First-principles data

Ag3Ga3SiSe8 (P-4) by r2SCAN meta-GGA → r2SCAN phonon thermal conductivity in the a direction at 300 K from Boltzmann transport theory 0.87 W m⁻¹ K⁻¹, κ_L along b at 300 K (r2SCAN, phonon BTE) 0.87 W m⁻¹ K⁻¹, phonon thermal conductivity along the c axis at 300 K from r2SCAN Boltzmann transport calculations 0.72 W m⁻¹ K⁻¹, Λ at κ_cum/κ_L = 0.5 (r2SCAN phonon BTE, 300 K) 37.3 nm, average lattice thermal conductivity κ_L at 300 K without isotope scattering (Boltzmann transport equation, r2SCAN) 0.82 W m⁻¹ K⁻¹, r2SCAN BTE 4ph share of heat-carrying phonon scattering at T = 300 K 24.3 %
hexagonal GaN by r2SCAN meta-GGA → r2SCAN phonon thermal conductivity in the a direction at 300 K from Boltzmann transport theory 229.87 W m⁻¹ K⁻¹, κ_L along b at 300 K (r2SCAN, phonon BTE) 229.87 W m⁻¹ K⁻¹, phonon thermal conductivity along the c axis at 300 K from r2SCAN Boltzmann transport calculations 231.69 W m⁻¹ K⁻¹, Λ at κ_cum/κ_L = 0.5 (r2SCAN phonon BTE, 300 K) 356.3 nm, average lattice thermal conductivity κ_L at 300 K without isotope scattering (Boltzmann transport equation, r2SCAN) 315.29 W m⁻¹ K⁻¹, r2SCAN BTE 4ph share of heat-carrying phonon scattering at T = 300 K 5.7 %; vs experiment: thermal conductivity = 2 W/(cm K) (single crystal, 1e+18 carriers per cm³, in the basal plane, 298 K, n-type, laser flash), thermal conductivity = 2 W/(cm K) (single crystal, 1e+18 carriers per cm³, along c, 298 K, n-type, laser flash)
Hg2Zn2Te3Se (C2) by r²SCAN+rVV10 → r2SCAN phonon thermal conductivity in the a direction at 300 K from Boltzmann transport theory 0.94 W m⁻¹ K⁻¹, κ_L along b at 300 K (r2SCAN, phonon BTE) 0.79 W m⁻¹ K⁻¹, phonon thermal conductivity along the c axis at 300 K from r2SCAN Boltzmann transport calculations 0.99 W m⁻¹ K⁻¹, Λ at κ_cum/κ_L = 0.5 (r2SCAN phonon BTE, 300 K) 31.4 nm, average lattice thermal conductivity κ_L at 300 K without isotope scattering (Boltzmann transport equation, r2SCAN) 0.90 W m⁻¹ K⁻¹, r2SCAN BTE 4ph share of heat-carrying phonon scattering at T = 300 K 26.6 %
SSiTe (P2_1/c) by r²SCAN+rVV10 → r2SCAN phonon thermal conductivity in the a direction at 300 K from Boltzmann transport theory 1.02 W m⁻¹ K⁻¹, Λ at κ_cum/κ_L = 0.5 (r2SCAN phonon BTE, 300 K) 22.7 nm, r2SCAN BTE 4ph share of heat-carrying phonon scattering at T = 300 K 15.8 %, largest principal value of the r2SCAN BTE lattice thermal conductivity tensor at 300 K 3.21 W m⁻¹ K⁻¹